Ba-Cu-Zn-Ga compound BaCuZnGa (R3m) / SevenNet-0 (machine-learned potential) (remark: without LO-TO splitting) / ω_max(Γ) 176 cm-1
zirconium germanate (Cmmm), +3% biaxial strain parallel to (001), zero out-of-plane strain / DD-PBE0 / calculated band-gap energy 3.3 eV
ordered CaAs0.25P2.75 (P1), +2% biaxial strain parallel to (100), zero out-of-plane strain / r²SCAN / ΔE vs. the undeformed cell 5.430 meV atom⁻¹ / average in-plane stress (tensile positive) 1.875 GPa
ordered Sn0.5Si0.125Ge0.375 (R3m) / HSE / lowest zone-center optical phonon frequency (negative if imaginary) 34.42 cm-1